Computed values

Task: estimate the r²SCAN result for Cu2Pt8Sn in C2/m, #12.
Answer: imaginary dielectric function ε2 (interband only) at 3 eV 12 and imaginary dielectric function ε2 (interband only) at 5 eV 5.8

Task: estimate the r2SCAN+rVV10 result for Mo2SSe3 in P-6m2, #187.
Answer: Bader volume averaged over Mo sites 13.5 Å3, Bader volume averaged over Se sites 23.7 Å3 and Bader volume averaged over S sites 21.9 Å3

Task: estimate the r2SCAN+rVV10 shifted to the HSE06 gap result for C16H12F3NO4 in P-1, #2.
Answer: calculated absorption onset energy minus bandgap 0.15 eV, direct optical absorption onset E_onset at 10 μm⁻¹ 2.87 eV, direct contribution to the absorption coefficient at 589 nm 0.00 per μm and η_max of an ideal 0.5 μm thick solar cell (direct transitions only) 6.0 %

Task: estimate the r2SCAN+rVV10 result for Ba5SiSb2 in Pnma.
Answer: cell volume per atom 40.5 Å³ per atom

Task: estimate the r²SCAN result for Al3Au5Zn2 in P-1, #2.
Answer: Au 5d partial density of states at the Fermi level per eV per Au atom 0.070, Zn 3d partial density of states at the Fermi level per eV per Zn atom 0.006 and Al 3p partial density of states at the Fermi level per eV per Al atom 0.33

Task: estimate the r²SCAN result for B2Co2Nb in P21/m, #11.
Answer: cell volume per atom 9.6 Å³ per atom

Q: What does r²SCAN give for Al2O7Si2 in C2/m, #12?
A: The main component Vzz of the EFG tensor at Al is 2.30 ×10²¹ V/m², the Al quadrupolar asymmetry parameter ηQ is 0.20, the modulus of the aluminum nuclear quadrupole coupling e²Qq/h is 8.16 MHz, the position of the highest-frequency peak in the aluminum NQR spectrum is 2.43 MHz, the main component Vzz of the EFG tensor at Si is 2.32 ×10²¹ V/m² and the Si quadrupolar asymmetry parameter ηQ is 0.03.

Task: estimate the r2SCAN+rVV10 result for C19H12N2O2S in P-1, #2.
Answer: energy spacing of the two uppermost valence bands 0.04 eV